Relaxed structures from a DFT study of these cases:
- an In vacancy with added 2 H near the interface of amorphous Al2O3 on bixbyite In2O3(001)
- an In vacancy near the interface of amorphous Al2O3 on bixbyite In2O3(001)

They can include metastable forms and reference structures, such as a clean host or a free molecule. Learned potentials proposed many of the starting structures, and made any amorphous part.

A periodic cell (Al44H2In47O138, charge -1), relaxed in r2SCAN:
231
Lattice="10.1571 0 0 0 10.1571 0 0 0 26.5713" pbc="T T T"
O 6.504 4.02 0.117
O 1.943 4.51 0.207
O 3.871 9.443 0.339
In 2.656 7.741 0.936
In 7.871 2.68 1.124
In 0.088 4.947 1.057
In 7.601 7.737 1.147
In 0.207 9.812 1.068
In 2.702 2.797 1.208
In 5.335 5.42 1.238
In 5.273 0.553 1.256
O 9.309 1.227 2.083
O 1.192 6.427 2.129
O 6.308 9.084 2.132
O 4.197 4.02 2.211
O 4.002 6.781 2.317
O 1.72 9.153 2.405
O 3.651 1.335 2.532
O 8.742 4.13 2.47
O 6.785 6.321 2.517
O 9.073 8.642 2.47
O 6.497 1.725 2.62
O 1.363 3.635 2.649
In 7.827 0.114 3.334
In 2.654 5.237 3.314
In 9.981 2.672 3.68
In 5.521 7.748 3.672
In 0.489 7.756 3.661
In 4.915 2.673 3.763
In 2.667 0.148 3.989
In 7.798 5.217 4.059
O 1.36 1.706 4.814
O 6.453 3.669 4.815
O 9.112 6.805 4.815
O 4.009 8.715 4.75
O 8.752 1.272 4.857
O 3.663 4.136 4.885
O 1.741 6.365 4.87
O 6.795 9.177 4.854
O 9.214 4.037 5.248
O 6.33 6.431 5.232
O 1.262 9.113 5.21
O 4.103 1.323 5.264
In 0.179 0.513 6.235
In 2.69 2.702 6.233
In 7.797 2.701 6.245
In 5.232 4.889 6.241
In 0.173 5.586 6.234
In 2.693 7.774 6.229
In 7.759 7.765 6.229
In 5.235 9.965 6.217
O 6.351 1.361 7.169
O 1.283 4.057 7.161
O 4.12 6.436 7.202
O 9.194 9.119 7.154
O 6.812 4.132 7.55
O 1.736 1.284 7.585
O 9.15 1.722 7.624
O 4.063 3.644 7.627
O 8.758 6.371 7.601
O 1.363 6.822 7.643
O 6.425 8.747 7.627
O 3.662 9.207 7.551
In 7.777 0.178 8.391
In 2.714 5.222 8.455
In 9.993 7.829 8.732
In 5.572 2.704 8.784
In 0.522 2.763 8.817
In 4.894 7.79 8.775
In 2.697 0.186 9.126
In 7.823 5.197 9.118
O 9.037 3.614 9.774
O 6.504 6.821 9.841
O 6.787 1.253 9.924
O 4.028 1.739 9.948
O 1.865 4.016 9.886
O 1.351 8.76 9.886
O 8.743 9.226 9.928
O 3.698 6.389 9.969
O 6.361 4.059 10.317
O 4.1 9.142 10.33
O 1.259 1.347 10.371
O 9.287 6.518 10.386
H 10.032 6.252 10.97
In 7.847 2.679 11.204
In 5.188 0.549 11.332
In 5.283 5.615 11.3
In 2.673 7.792 11.311
In 7.729 7.844 11.297
In 0.143 10.007 11.315
In 2.634 2.742 11.358
H 9.458 4.556 12.107
O 4.16 4.064 12.207
O 6.292 9.159 12.243
O 1.238 6.476 12.335
O 9.217 1.401 12.396
O 6.478 1.848 12.601
O 6.859 6.372 12.613
O 8.783 4.122 12.652
O 4.056 6.885 12.697
O 9.106 8.798 12.657
O 1.7 9.239 12.668
O 3.682 1.31 12.852
O 1.585 3.509 13.037
In 7.694 0.178 13.431
In 2.693 5.284 13.377
In 4.953 2.794 13.789
In 0.441 7.745 13.789
In 10.078 2.719 13.943
In 5.52 7.785 13.92
In 7.922 5.369 14.203
In 2.58 0.102 14.271
O 4.116 4.516 14.881
O 8.961 7.028 14.907
O 6.977 9.018 14.88
O 6.753 3.621 15.007
O 4.172 9.089 15.012
O 1.08 1.376 15.145
O 8.697 1.155 15.212
O 5.812 1.321 15.172
O 9.384 4.179 15.338
O 2.097 6.263 15.266
O 6.216 6.269 15.281
O 1.14 8.886 15.475
Al 7.275 2.061 15.766
Al 7.963 8.086 15.934
Al 4.797 0.215 16.056
Al 10.147 0.158 16.116
Al 5.839 4.752 16.068
O 3.372 1.22 16.309
Al 3.091 4.988 16.302
O 1.667 3.885 16.432
Al 0.106 4.789 16.723
Al 1.704 7.359 16.661
Al 1.915 2.086 16.771
O 9.121 9.05 16.921
O 4.614 4.07 17.172
O 0.179 6.503 17.249
O 7.376 4.889 17.311
O 7.022 7.672 17.367
O 7.318 2.096 17.541
O 5.636 9.998 17.529
O 0.611 1.069 17.563
O 3.041 6.259 17.598
O 1.415 8.525 18.052
O 9.751 3.946 18.306
Al 7.402 6.298 18.344
Al 9.815 8.079 18.338
Al 7.961 3.549 18.352
O 2.404 2.761 18.519
Al 5.839 8.442 18.485
Al 4.121 3.203 18.591
Al 6.533 0.872 18.708
O 4.16 8.229 18.969
O 5.91 6.494 19.23
Al 0.704 0.662 19.291
Al 3.791 6.409 19.306
O 4.995 1.824 19.403
Al 1.036 3.546 19.404
O 8.732 6.917 19.405
Al 2.542 8.708 19.371
O 6.791 9.428 19.592
O 9.695 9.475 19.633
O 6.897 3.921 19.697
O 4.188 4.57 19.701
O 2.395 0.249 19.818
O 7.694 1.443 20.053
O 0.235 2.144 20.181
O 2.224 7.199 20.209
O 1.764 4.677 20.499
Al 5.896 5.286 20.611
Al 8.195 9.83 20.669
Al 3.918 0.983 20.783
Al 6.456 2.562 20.903
O 4.399 6.345 21.212
Al 8.527 6.782 21.225
Al 3.597 4.188 21.422
Al 9.233 2.259 21.579
O 3.081 2.418 21.55
Al 1.641 6.157 21.564
O 5.531 1.203 21.741
O 7.267 5.688 21.692
O 5.403 3.925 21.78
O 7.853 8.363 21.793
O 3.725 9.489 21.788
O 9.124 0.527 22.036
O 10.024 6.136 21.964
O 7.73 2.964 22.09
Al 3.989 7.725 22.218
O 0.129 3.371 22.539
Al 1.812 2.828 22.844
O 2.581 4.629 22.848
O 2.366 7.332 22.806
O 1.455 0.947 22.948
Al 6.894 4.221 23.083
Al 2.911 10.155 23.203
Al 10.131 0.06 23.404
Al 9.923 4.964 23.372
Al 6.922 8.287 23.352
Al 5.714 1.175 23.483
O 5.198 7.756 23.53
O 0.092 8.554 23.944
O 6.888 10.014 23.99
O 4.093 0.909 24.129
O 8.4 4.674 24.142
O 6.099 5.397 24.147
O 6.147 2.724 24.163
O 7.937 7.365 24.432
O 0.83 5.861 24.529
Al 1.737 7.675 24.505
O 1.669 3.082 24.621
O 2.487 9.323 24.643
O 9.476 1.033 24.792
Al 4.821 6.355 24.895
Al 2.346 4.83 25.064
Al 7.469 5.784 25.256
Al 7.911 0.336 25.387
O 4.135 4.579 25.382
O 3.118 6.789 25.396
Al 9.439 7.753 25.391
Al 0.46 2.221 25.584
Al 5.278 3.247 25.599
Al 3.219 0.445 25.75
O 6.02 6.728 26.283
O 0.869 8.054 26.314
O 8.6 9.129 26.31
O 4.221 1.983 26.434
O 1.586 1.137 26.533
O 6.927 1.168 26.517
O 9.578 3.207 26.548
O 8.782 6.324 26.532

A periodic cell (Al44H2In47O138, charge -1), relaxed in r2SCAN:
231
Lattice="10.1571 0 0 0 10.1571 0 0 0 26.5713" pbc="T T T"
O 6.543 3.998 0.14
O 1.944 4.519 0.187
O 3.862 9.409 0.333
In 2.641 7.712 0.925
In 0.088 4.933 1.032
In 7.873 2.658 1.147
In 7.587 7.708 1.141
In 0.2 9.786 1.073
In 2.705 2.799 1.183
In 5.299 5.389 1.192
In 5.259 0.528 1.257
O 9.305 1.204 2.093
O 1.179 6.405 2.132
O 6.301 9.064 2.127
O 4.19 4.003 2.228
O 3.987 6.758 2.303
O 1.712 9.125 2.408
O 3.641 1.322 2.528
O 8.755 4.12 2.48
O 6.76 6.29 2.502
O 9.062 8.616 2.467
O 6.486 1.702 2.627
O 1.369 3.612 2.642
In 7.819 0.093 3.328
In 2.646 5.218 3.312
In 9.981 2.664 3.676
In 0.479 7.732 3.656
In 5.511 7.723 3.656
In 4.904 2.658 3.76
In 2.656 0.142 3.977
In 7.793 5.208 4.048
O 4.004 8.71 4.733
O 8.74 1.265 4.846
O 1.353 1.704 4.828
O 6.444 3.662 4.807
O 9.106 6.789 4.816
O 6.786 9.163 4.848
O 3.652 4.124 4.911
O 1.732 6.339 4.881
O 6.329 6.422 5.225
O 1.254 9.102 5.198
O 4.088 1.319 5.268
O 9.219 4.023 5.264
In 0.157 0.491 6.212
In 2.688 2.694 6.247
In 7.774 2.689 6.232
In 5.234 4.883 6.239
In 0.16 5.572 6.248
In 2.688 7.78 6.209
In 7.753 7.759 6.224
In 5.234 9.96 6.204
O 9.186 9.109 7.147
O 6.326 1.366 7.171
O 4.129 6.452 7.174
O 1.284 4.053 7.254
O 6.803 4.133 7.54
O 3.653 9.209 7.535
O 1.718 1.283 7.587
O 9.123 1.691 7.595
O 8.759 6.371 7.599
O 1.361 6.824 7.639
O 6.419 8.752 7.616
O 4.032 3.663 7.682
In 7.752 0.178 8.405
In 2.729 5.272 8.409
In 9.987 7.838 8.736
In 0.462 2.688 8.787
In 5.594 2.72 8.81
In 4.894 7.799 8.77
In 2.709 0.188 9.118
In 7.822 5.204 9.12
O 9.06 3.621 9.735
O 6.485 6.829 9.821
O 6.81 1.298 9.933
O 3.673 6.384 9.947
O 1.354 8.785 9.868
O 8.738 9.219 9.914
O 4.014 1.762 9.955
O 1.806 4.113 10.012
O 6.376 4.083 10.311
O 4.113 9.159 10.314
O 1.272 1.386 10.352
O 9.265 6.511 10.368
H 1.209 4.62 10.587
H 9.907 6.204 11.043
In 5.231 0.564 11.327
In 7.894 2.784 11.299
In 5.286 5.62 11.304
In 2.684 7.821 11.315
In 7.714 7.839 11.297
In 0.137 10.007 11.309
In 2.677 2.631 11.462
O 4.17 4.047 12.185
O 6.295 9.163 12.231
O 1.269 6.471 12.283
O 9.228 1.358 12.365
O 6.466 1.837 12.602
O 6.828 6.396 12.604
O 9.111 8.766 12.636
O 1.703 9.25 12.648
O 4.057 6.893 12.682
O 8.703 4.034 12.765
O 3.702 1.289 12.88
O 1.605 3.513 13.016
In 7.707 0.179 13.422
In 2.705 5.285 13.37
In 4.985 2.809 13.816
In 0.434 7.713 13.765
In 10.024 2.813 13.898
In 5.52 7.784 13.925
In 7.934 5.321 14.158
In 2.544 0.108 14.288
O 4.081 4.513 14.862
O 8.966 6.997 14.895
O 6.987 9.004 14.858
O 4.154 9.098 15.022
O 1.056 1.429 15.125
O 6.721 3.616 15.062
O 8.677 1.137 15.209
O 5.813 1.317 15.184
O 2.093 6.3 15.242
O 6.228 6.265 15.277
O 9.358 4.152 15.447
O 1.111 8.913 15.432
Al 7.28 2.064 15.777
Al 7.968 8.066 15.91
Al 4.772 0.237 16.056
Al 10.116 0.198 16.091
Al 5.89 4.774 16.124
O 3.348 1.242 16.325
Al 3.101 5.016 16.291
O 1.677 3.928 16.452
Al 1.702 7.395 16.629
Al 1.887 2.127 16.754
Al 0.111 4.811 16.769
O 9.113 9.058 16.902
O 4.613 4.107 17.181
O 7.387 4.91 17.346
O 0.196 6.538 17.266
O 7.013 7.683 17.353
O 5.63 10.03 17.523
O 0.587 1.111 17.553
O 7.342 2.114 17.553
O 3.056 6.296 17.578
O 1.424 8.592 17.989
Al 9.825 8.118 18.316
Al 7.988 3.566 18.372
O 9.777 4.006 18.387
Al 7.4 6.33 18.351
O 2.39 2.808 18.547
Al 5.848 8.482 18.456
Al 4.115 3.226 18.598
Al 6.536 0.897 18.702
O 4.18 8.253 18.959
O 5.895 6.495 19.226
Al 0.71 0.705 19.279
Al 3.821 6.431 19.279
Al 2.561 8.761 19.294
O 4.995 1.84 19.398
O 8.725 6.958 19.402
Al 1.064 3.587 19.482
O 6.808 9.443 19.569
O 9.712 9.504 19.625
O 6.901 3.925 19.705
O 4.176 4.581 19.72
O 2.406 0.28 19.795
O 7.693 1.451 20.055
O 2.188 7.252 20.108
O 0.25 2.169 20.212
O 1.79 4.713 20.646
Al 5.881 5.274 20.595
Al 8.201 9.861 20.656
Al 3.919 1.008 20.773
Al 6.475 2.567 20.909
O 4.367 6.346 21.206
Al 8.476 6.818 21.209
Al 1.538 6.316 21.436
O 3.076 2.425 21.54
Al 3.601 4.222 21.494
Al 9.277 2.277 21.625
O 5.534 1.21 21.741
O 7.234 5.717 21.687
O 5.421 3.926 21.784
O 7.832 8.397 21.788
O 3.723 9.482 21.778
O 9.978 6.174 21.934
O 9.13 0.539 22.043
O 7.76 2.983 22.091
Al 3.985 7.722 22.217
O 0.191 3.386 22.576
O 2.337 7.301 22.745
Al 1.876 2.801 22.919
O 1.458 0.929 22.953
Al 6.887 4.228 23.074
O 2.79 4.462 23.081
Al 2.913 10.141 23.192
Al 6.91 8.299 23.347
Al 10.131 0.046 23.404
Al 9.926 4.98 23.351
Al 5.701 1.177 23.483
O 5.192 7.752 23.528
O 0.092 8.536 23.934
O 6.872 10.015 23.996
O 4.079 0.9 24.128
O 8.401 4.691 24.119
O 6.144 2.721 24.167
O 6.088 5.387 24.153
O 7.93 7.373 24.421
O 0.857 5.837 24.487
Al 1.731 7.63 24.477
O 2.497 9.279 24.619
O 1.681 2.997 24.693
O 9.465 1.007 24.796
Al 4.834 6.36 24.907
Al 2.405 4.773 25.02
Al 7.475 5.787 25.242
O 3.126 6.762 25.343
Al 7.897 0.324 25.393
Al 9.433 7.754 25.386
Al 0.446 2.173 25.613
Al 5.316 3.217 25.636
O 4.199 4.59 25.559
Al 3.205 0.411 25.745
O 6.04 6.735 26.281
O 0.869 8.025 26.301
O 8.595 9.118 26.314
O 4.221 1.952 26.438
O 6.915 1.16 26.523
O 8.789 6.314 26.514
O 1.572 1.08 26.555
O 9.573 3.177 26.565

A periodic cell (Al44H2In47O138, net moment 1 μB), relaxed in r2SCAN:
231
Lattice="10.1571 0 0 0 10.1571 0 0 0 26.5713" pbc="T T T"
O 6.679 4.109 0.06
O 2.1 4.518 0.148
O 3.887 9.341 0.322
In 0.172 4.931 1.012
In 2.618 7.718 0.98
In 0.2 9.789 1.068
In 7.94 2.7 1.169
In 2.743 2.763 1.188
In 5.295 5.4 1.179
In 7.616 7.706 1.179
In 5.248 0.494 1.3
O 9.311 1.219 2.064
O 1.204 6.401 2.115
O 6.321 9.068 2.13
O 4.245 3.971 2.198
O 3.99 6.743 2.308
O 1.711 9.134 2.405
O 3.653 1.301 2.544
O 8.804 4.147 2.471
O 6.754 6.281 2.489
O 9.082 8.636 2.46
O 6.51 1.714 2.586
O 1.391 3.618 2.594
In 7.835 0.106 3.345
In 2.676 5.208 3.325
In 10.008 2.68 3.69
In 0.486 7.731 3.664
In 5.516 7.72 3.676
In 4.932 2.652 3.777
In 2.66 0.141 4.006
In 7.803 5.212 4.048
O 4.002 8.708 4.731
O 8.759 1.274 4.838
O 1.365 1.71 4.825
O 6.464 3.663 4.807
O 9.103 6.798 4.77
O 6.789 9.167 4.84
O 3.672 4.117 4.895
O 1.736 6.341 4.862
O 9.232 4.024 5.246
O 6.33 6.419 5.212
O 1.252 9.106 5.192
O 4.099 1.32 5.27
In 0.159 0.482 6.232
In 0.157 5.581 6.242
In 2.678 7.784 6.222
In 7.763 7.76 6.224
In 5.238 9.961 6.219
In 2.695 2.697 6.256
In 7.787 2.707 6.251
In 5.248 4.894 6.256
O 6.334 1.374 7.164
O 1.283 4.052 7.239
O 4.121 6.457 7.165
O 9.192 9.095 7.166
O 8.735 6.334 7.507
O 3.646 9.22 7.534
O 1.719 1.286 7.586
O 9.127 1.697 7.59
O 6.805 4.141 7.562
O 1.345 6.83 7.629
O 6.414 8.749 7.611
O 4.028 3.675 7.673
In 7.755 0.169 8.395
In 2.711 5.285 8.403
In 0.464 2.699 8.783
In 5.583 2.736 8.807
In 4.866 7.809 8.775
In 9.947 7.775 8.802
In 2.693 0.188 9.127
In 7.844 5.254 9.147
O 9.053 3.591 9.752
O 6.397 6.843 9.841
O 6.772 1.279 9.916
O 3.628 6.388 9.948
O 1.343 8.793 9.872
O 8.746 9.303 9.94
O 4.005 1.778 9.96
O 1.775 4.144 10.01
O 6.38 4.08 10.327
O 9.156 6.503 10.289
O 4.087 9.165 10.323
O 1.27 1.411 10.357
H 1.173 4.709 10.525
In 7.857 2.707 11.213
In 5.217 0.542 11.323
In 5.279 5.639 11.295
In 2.651 7.809 11.313
In 7.776 7.796 11.264
In 0.137 10.036 11.3
In 2.671 2.666 11.449
H 9.334 4.742 12.053
O 4.165 4.066 12.201
O 6.324 9.157 12.217
O 9.235 1.439 12.396
O 1.312 6.484 12.377
O 6.491 1.851 12.599
O 8.789 4.18 12.634
O 6.852 6.382 12.623
O 9.112 8.819 12.648
O 1.696 9.282 12.643
O 4.08 6.912 12.675
O 3.707 1.303 12.872
O 1.6 3.534 13.024
In 7.715 0.178 13.411
In 2.736 5.311 13.4
In 4.985 2.809 13.79
In 0.423 7.752 13.753
In 10.085 2.762 13.932
In 5.539 7.811 13.898
In 7.92 5.389 14.203
In 2.565 0.096 14.276
O 4.131 4.524 14.895
O 8.964 7.043 14.912
O 6.976 9.046 14.876
O 6.762 3.642 15.007
O 4.171 9.116 15.015
O 1.089 1.404 15.146
O 8.701 1.171 15.205
O 5.806 1.356 15.189
O 2.118 6.274 15.284
O 6.216 6.295 15.29
O 9.389 4.192 15.352
O 1.121 8.901 15.445
Al 7.285 2.08 15.765
Al 7.955 8.103 15.924
Al 4.784 0.249 16.058
Al 10.136 0.187 16.105
Al 5.834 4.77 16.061
Al 3.097 5.011 16.316
O 3.368 1.248 16.364
O 1.672 3.909 16.446
Al 1.692 7.388 16.636
Al 0.11 4.811 16.738
Al 1.903 2.115 16.777
O 9.109 9.075 16.916
O 4.618 4.107 17.193
O 7.385 4.904 17.313
O 0.18 6.53 17.263
O 7.012 7.694 17.366
O 7.335 2.122 17.544
O 5.636 10.03 17.524
O 0.589 1.11 17.564
O 3.04 6.282 17.612
O 1.408 8.579 18
Al 7.378 6.315 18.332
Al 9.81 8.108 18.32
Al 7.973 3.576 18.36
O 9.768 3.993 18.353
Al 5.84 8.485 18.465
O 2.386 2.812 18.556
Al 4.112 3.225 18.597
Al 6.538 0.899 18.695
O 4.172 8.257 18.974
O 5.883 6.492 19.227
Al 0.698 0.705 19.288
Al 3.814 6.43 19.284
Al 2.547 8.757 19.296
O 5 1.85 19.403
O 8.701 6.934 19.407
Al 1.046 3.587 19.468
O 6.798 9.449 19.582
O 9.704 9.499 19.633
O 6.901 3.95 19.706
O 4.162 4.577 19.728
O 2.396 0.279 19.792
O 7.694 1.462 20.049
O 2.179 7.255 20.13
O 0.239 2.175 20.22
Al 5.858 5.277 20.596
O 1.763 4.702 20.654
Al 8.198 9.864 20.65
Al 3.901 1.003 20.761
Al 6.459 2.569 20.89
O 4.359 6.344 21.211
Al 8.441 6.797 21.207
Al 1.494 6.305 21.433
O 3.057 2.411 21.544
Al 3.577 4.21 21.483
Al 9.247 2.283 21.619
O 5.523 1.197 21.723
O 7.167 5.741 21.747
O 5.396 3.918 21.784
O 7.851 8.395 21.785
O 3.697 9.482 21.773
O 9.933 6.146 21.944
O 9.106 0.547 22.05
O 7.736 3.008 22.076
Al 3.94 7.728 22.177
O 0.156 3.37 22.613
O 2.302 7.29 22.74
Al 1.854 2.784 22.911
O 1.443 0.908 22.974
Al 6.811 4.214 23.075
O 2.788 4.447 23.076
Al 2.897 10.122 23.198
Al 6.954 8.317 23.334
Al 10.104 0.04 23.406
Al 9.855 4.962 23.37
Al 5.691 1.153 23.454
O 5.205 7.819 23.48
O 0.043 8.526 23.946
O 6.882 10.019 23.999
O 4.086 0.858 24.138
O 6.158 2.693 24.131
O 8.298 4.696 24.125
O 5.897 5.328 24.249
O 0.83 5.794 24.488
O 7.851 7.317 24.452
Al 1.698 7.585 24.477
O 2.513 9.218 24.614
O 1.714 2.975 24.687
O 9.466 1.018 24.806
Al 2.447 4.756 24.934
Al 4.892 6.656 24.86
O 3.163 6.643 25.245
Al 7.883 0.379 25.393
Al 7.408 5.685 25.363
Al 9.376 7.745 25.389
Al 0.484 2.154 25.6
O 4.269 4.361 25.59
Al 3.221 0.354 25.746
Al 5.514 2.998 25.73
O 6.003 6.79 26.299
O 0.865 7.983 26.281
O 8.555 9.152 26.315
O 6.858 1.347 26.42
O 1.598 1.047 26.543
O 4.255 1.866 26.476
O 8.778 6.311 26.535
O 9.649 3.203 26.552

A periodic cell (Al44H2In47O138, charge +1), relaxed in r2SCAN:
231
Lattice="10.1571 0 0 0 10.1571 0 0 0 26.5713" pbc="T T T"
O 6.64 4.097 0.05
O 2.067 4.524 0.157
O 3.892 9.38 0.319
In 2.636 7.729 0.947
In 0.141 4.944 1.03
In 7.917 2.691 1.142
In 0.201 9.787 1.066
In 2.738 2.758 1.193
In 5.297 5.406 1.189
In 7.608 7.714 1.168
In 5.278 0.518 1.266
O 9.316 1.223 2.07
O 1.202 6.405 2.114
O 6.317 9.073 2.134
O 4.227 3.985 2.204
O 3.988 6.756 2.304
O 1.716 9.131 2.401
O 3.665 1.305 2.535
O 8.783 4.139 2.465
O 6.757 6.29 2.494
O 9.078 8.636 2.465
O 6.512 1.726 2.602
O 1.383 3.622 2.593
In 7.831 0.11 3.334
In 2.671 5.218 3.313
In 9.998 2.674 3.673
In 0.486 7.738 3.654
In 5.513 7.729 3.664
In 4.928 2.655 3.766
In 2.663 0.143 3.986
In 7.798 5.214 4.042
O 4.004 8.713 4.736
O 8.756 1.271 4.847
O 1.362 1.712 4.816
O 6.456 3.668 4.813
O 9.107 6.798 4.782
O 6.791 9.175 4.846
O 3.664 4.125 4.894
O 1.736 6.345 4.863
O 9.227 4.024 5.245
O 6.33 6.426 5.215
O 1.251 9.11 5.194
O 4.096 1.325 5.269
In 0.158 0.489 6.22
In 2.692 2.7 6.237
In 7.784 2.702 6.235
In 5.242 4.896 6.239
In 0.159 5.581 6.229
In 2.678 7.787 6.21
In 7.761 7.767 6.21
In 5.235 9.962 6.205
O 6.334 1.369 7.169
O 1.28 4.055 7.237
O 4.123 6.459 7.168
O 9.191 9.106 7.173
O 8.74 6.351 7.528
O 3.647 9.218 7.537
O 1.716 1.29 7.582
O 9.12 1.706 7.608
O 6.804 4.136 7.56
O 1.347 6.829 7.631
O 6.417 8.746 7.617
O 4.028 3.674 7.669
In 7.753 0.165 8.388
In 2.716 5.284 8.389
In 0.472 2.703 8.771
In 5.578 2.725 8.787
In 4.868 7.81 8.762
In 9.954 7.781 8.783
In 2.691 0.187 9.113
In 7.821 5.25 9.12
O 9.073 3.627 9.77
O 6.784 1.279 9.918
O 3.64 6.386 9.947
O 6.408 6.839 9.854
O 1.336 8.791 9.873
O 8.731 9.27 9.943
O 4.009 1.769 9.956
O 1.788 4.139 10.003
O 6.381 4.075 10.322
O 9.142 6.498 10.308
O 4.09 9.164 10.322
O 1.265 1.405 10.353
H 1.193 4.699 10.53
In 7.853 2.705 11.214
In 5.212 0.546 11.321
In 5.264 5.622 11.288
In 2.661 7.818 11.301
In 7.756 7.808 11.284
In 0.138 10.03 11.302
In 2.668 2.656 11.44
H 9.332 4.722 12.063
O 4.158 4.056 12.197
O 6.314 9.156 12.225
O 9.229 1.435 12.388
O 1.312 6.487 12.36
O 6.484 1.847 12.597
O 8.771 4.173 12.638
O 6.828 6.381 12.64
O 9.11 8.815 12.65
O 1.699 9.27 12.647
O 4.07 6.901 12.674
O 3.697 1.304 12.872
O 1.566 3.551 12.987
In 7.712 0.182 13.417
In 2.73 5.298 13.403
In 4.979 2.8 13.802
In 0.431 7.754 13.764
In 10.08 2.752 13.94
In 5.521 7.815 13.909
In 7.92 5.375 14.219
In 2.562 0.098 14.286
O 4.11 4.5 14.883
O 8.955 7.044 14.902
O 6.981 9.028 14.872
O 6.758 3.627 15.018
O 4.17 9.105 15.013
O 1.085 1.408 15.143
O 8.7 1.161 15.201
O 5.813 1.33 15.18
O 9.389 4.193 15.35
O 2.119 6.28 15.27
O 6.185 6.264 15.283
O 1.119 8.905 15.446
Al 7.283 2.062 15.772
Al 7.978 8.115 15.935
Al 4.784 0.236 16.064
Al 10.144 0.187 16.115
Al 5.861 4.745 16.107
O 3.363 1.237 16.339
Al 3.098 5.001 16.314
O 1.67 3.905 16.434
Al 1.7 7.375 16.647
Al 0.111 4.803 16.744
Al 1.908 2.116 16.786
O 9.115 9.079 16.927
O 4.611 4.089 17.189
O 0.175 6.527 17.25
O 7.386 4.89 17.316
O 7.011 7.666 17.342
O 7.333 2.111 17.544
O 5.641 10.011 17.521
O 0.598 1.107 17.568
O 3.035 6.271 17.606
O 1.414 8.572 18
Al 7.397 6.306 18.34
Al 9.82 8.111 18.337
Al 7.981 3.555 18.372
O 9.771 3.988 18.352
O 2.389 2.814 18.55
Al 5.844 8.459 18.47
Al 4.116 3.221 18.611
Al 6.537 0.882 18.7
O 4.169 8.245 18.962
O 5.9 6.498 19.225
Al 0.702 0.705 19.298
Al 3.798 6.428 19.294
Al 2.552 8.758 19.303
O 5 1.839 19.402
O 8.714 6.938 19.406
Al 1.052 3.588 19.476
O 6.811 9.431 19.572
O 9.71 9.498 19.639
O 6.904 3.946 19.706
O 4.17 4.582 19.725
O 2.401 0.28 19.794
O 7.69 1.453 20.043
O 2.178 7.25 20.126
O 0.24 2.177 20.219
Al 5.864 5.279 20.596
O 1.774 4.707 20.652
Al 8.197 9.859 20.66
Al 3.912 1 20.774
Al 6.465 2.562 20.895
O 4.365 6.35 21.207
Al 8.452 6.805 21.215
Al 1.507 6.308 21.443
O 3.066 2.418 21.541
Al 3.587 4.213 21.488
Al 9.263 2.279 21.632
O 5.531 1.199 21.734
O 7.189 5.726 21.733
O 5.406 3.92 21.78
O 7.838 8.392 21.794
O 3.707 9.48 21.777
O 9.945 6.152 21.944
O 9.113 0.542 22.051
O 7.744 2.992 22.08
Al 3.956 7.726 22.2
O 0.168 3.377 22.607
O 2.314 7.294 22.749
Al 1.861 2.788 22.912
O 1.445 0.919 22.96
Al 6.838 4.209 23.068
O 2.789 4.46 23.076
Al 2.901 10.133 23.195
Al 10.116 0.038 23.408
Al 9.869 4.967 23.367
Al 6.938 8.303 23.352
Al 5.699 1.159 23.472
O 5.196 7.785 23.512
O 0.052 8.523 23.941
O 6.881 10.013 24.005
O 4.084 0.875 24.132
O 6.14 2.712 24.146
O 8.322 4.684 24.127
O 5.958 5.346 24.205
O 7.874 7.311 24.447
O 0.833 5.804 24.491
Al 1.7 7.618 24.481
O 2.492 9.257 24.619
O 1.712 2.986 24.688
O 9.476 1.01 24.812
Al 2.424 4.771 24.942
Al 4.858 6.563 24.888
Al 7.424 5.696 25.349
O 3.131 6.715 25.293
Al 7.899 0.344 25.398
Al 9.392 7.731 25.39
Al 0.482 2.16 25.602
O 4.214 4.504 25.591
Al 3.223 0.385 25.742
Al 5.393 3.143 25.669
O 6.011 6.772 26.293
O 0.863 7.998 26.289
O 8.575 9.122 26.314
O 6.912 1.252 26.482
O 4.258 1.921 26.453
O 8.781 6.302 26.54
O 1.602 1.071 26.555
O 9.647 3.215 26.552
